First-principles data

1. BaLa8CoSi6O26 (No. 143), Ni_i: r2SCAN (remark: may include the filling of a band) binding energy of one added Ni atom -2.20 eV
2. tungsten nitride W5N6 (No. 193), Ni_i: r2SCAN binding energy of one added Ni atom -2.05 eV, volume that one added Ni atom takes up 3.4 Å³, change of the cell's net moment with one Ni atom added 0.00 μB
3. monoclinic ZrO2, Ni_i: r2SCAN binding energy of one added Ni atom -3.60 eV, volume that one added Ni atom takes up 7.8 Å³, change of the cell's net moment with one Ni atom added 0.00 μB
4. Sc4SiS3 (No. 139), Ni_i: r2SCAN binding energy of one added Ni atom -1.03 eV, volume that one added Ni atom takes up 11.8 Å³, change of the cell's net moment with one Ni atom added 0.00 μB
5. titanium gallium carbide Ti3GaC (No. 63), Ni_i: r2SCAN binding energy of one added Ni atom -1.97 eV, volume that one added Ni atom takes up 15.5 Å³, change of the cell's net moment with one Ni atom added 0.00 μB
6. ordered Hf0.2Zr0.8C (No. 139), Ni_i: r2SCAN binding energy of one added Ni atom -4.32 eV, volume that one added Ni atom takes up 14.8 Å³, change of the cell's net moment with one Ni atom added 0.00 μB
7. Ba-Pd-Au compound Ba2Pd5Au12 (No. 166), Ni_i: r2SCAN binding energy of one added Ni atom -1.43 eV, volume that one added Ni atom takes up 17.9 Å³, change of the cell's net moment with one Ni atom added 1.59 μB
8. Gd2Si2O7 (No. 14), Ni_i: r2SCAN binding energy of one added Ni atom -3.37 eV, volume that one added Ni atom takes up 17.2 Å³, change of the cell's net moment with one Ni atom added 0.00 μB
9. Zr6N (P-31m), interstitial Ni: r2SCAN binding energy of one added Ni atom -0.59 eV, volume that one added Ni atom takes up 14.0 Å³, change of the cell's net moment with one Ni atom added 0.00 μB
10. Hf3GeN (No. 63), Ni_i: r2SCAN binding energy of one added Ni atom -2.99 eV, volume that one added Ni atom takes up 16.3 Å³, change of the cell's net moment with one Ni atom added 0.00 μB
11. W-Co compound WCo7 (No. 187), Ni_i: r2SCAN (remark: with one Co atom pushed out of its site, with the framework broken) binding energy of one added Ni atom -2.62 eV
12. Ni5Ge2 (P63cm), interstitial Ni: r2SCAN binding energy of one added Ni atom -0.30 eV, volume that one added Ni atom takes up 7.3 Å³, change of the cell's net moment with one Ni atom added 0.00 μB
13. Fe5GeB2 (No. 140), Ni_i: r2SCAN binding energy of one added Ni atom -1.92 eV, volume that one added Ni atom takes up 13.5 Å³, change of the cell's net moment with one Ni atom added 0.06 μB
14. zircon-type YAsO4, Ni_i: r2SCAN binding energy of one added Ni atom -2.85 eV, volume that one added Ni atom takes up 7.3 Å³, change of the cell's net moment with one Ni atom added 0.00 μB
15. monoclinic Ga2S3 (No. 9), Ni_i: r2SCAN binding energy of one added Ni atom -0.74 eV, volume that one added Ni atom takes up -5.3 Å³, change of the cell's net moment with one Ni atom added 0.00 μB